Simulation summary

| Compound | Space group | Case | Method | Result |
|---|---|---|---|---|
| HfCdGeO5 | C2/c, #15 | - | r²SCAN | calculated least direct gap 3.15 eV; calculated band gap with spin-orbit coupling 3.14 eV |
| GaLaTe2 | R-3m, #166 | - | r2SCAN+rVV10 | electrons per atom (filled shells, Te 5s) 1.7; band centre from the valence band top (filled shells, Te 5s) -11.05 eV; electrons per atom (filled shells, Te 5p) 4.4; band centre from the valence band top (filled shells, Te 5p) -2.58 eV |
| La8MgCo4 | C2/m | - | r²SCAN | electrons per atom (filled shells, La 5d) 2.3; band centre from the Fermi level (filled shells, La 5d) -1.66 eV; electrons per atom (filled shells, La 4f) 0.2; band centre from the Fermi level (filled shells, La 4f) -1.44 eV; electrons per atom (filled shells, Co 3d) 8.0; band centre from the Fermi level (filled shells, Co 3d) -1.71 eV |
| Ag2CuGaS4 | I-4 | - | HSE06 | sizes of the largest moments within atomic spheres (Cu) 0.11 μB |
| C20H12N2O8 | P-1, #2 | - | r2SCAN+rVV10 | mean Bader charge (C) 0.45 e; mean Bader charge (H) 0.32 e; mean Bader charge (O) -1.25 e; mean Bader charge (N) -1.38 e |
| C14H16N6NiO4S2 | P-1, #2 | - | r2SCAN+rVV10 | nearest neighbours (O–H) 0.98 Å; nearest neighbours (N–H) 1.01 Å; nearest neighbours (C–H) 1.08 Å; nearest neighbours (C–N) 1.17 Å; nearest neighbours (C–O) 1.24 Å; nearest neighbours (C–C) 1.39 Å |
| marcasite-type CoSb2 | - | - | r²SCAN | resistivity times mean free path along worst axis 56.1 ×10⁻¹⁶ Ω m² |
| SrCaCrNbO6 | Pc | - | r2SCAN+U | mean spins with what they induce (Cr) 3 μB |
| VK2OF5 | Cm, #8 | - | r2SCAN shifted to the HSE06 gap | refractive index at long wavelengths 1.56; electronic permittivity 2.44; refractive index at 589 nm 1.59; birefringence at long wavelengths 0.158; birefringence at 589 nm 0.173; Abbe number 33 |
| In2Bi2Te5 | P-3m1, #164 | - | r2SCAN+rVV10 | colour CIELAB (L*) 83; colour CIELAB (a*) 0.00; colour CIELAB (b*) -4; colour CIELAB (C*) 4 |
| FeRbP2O7 | P21/c, #14 | - | r2SCAN+U | mean Bader basin volume (Rb) 25.6 Å³; mean Bader basin volume (Fe) 7.5 Å³; mean Bader basin volume (P) 2.8 Å³; mean Bader basin volume (O) 15.7 Å³ |
| Zn4PtNi2 | I4/mmm, #139 | - | r²SCAN | field gradient Vzz (Ni) -2.22 ×10²¹ V/m²; field gradient's asymmetry (Ni) 0.47; quadrupole coupling size (Ni) 8.68 MHz; highest NQR line (Ni) 4.49 MHz; field gradient Vzz (Zn) 8.08 ×10²¹ V/m²; field gradient's asymmetry (Zn) 0.81 |
| Ce2YSc3P6 | C2/m | - | r²SCAN | net moment 0.12 μB per atom |
| Nd3Pt4 | R-3 | - | r²SCAN | unscreened plasma energy of free electrons 2.66 eV; least unscreened plasma energy over polarisations 2.32 eV; lowest plasmon 11.89 eV; sunlight absorbed by an opaque piece 45 %; daylight through a 10 nm film 23 %; width of hyperbolic range 0.00 eV |
| ScAmSb | P4/nmm, #129 | - | r2SCAN+rVV10 | energy of formation -0.93 eV per atom |
| SnBa2CsS4Cl | P21/c, #14 | 119Sn nuclear gamma resonance (NGR) spectrum | r2SCAN+rVV10 | isomer shift against CaSnO3 or SnO2 (Sn) 1.21 mm/s; quadrupole splitting (Sn) 0.27 mm/s; field gradient Vzz (Sn) -2.99 ×10²¹ V/m²; field gradient's asymmetry (Sn) 0.75 |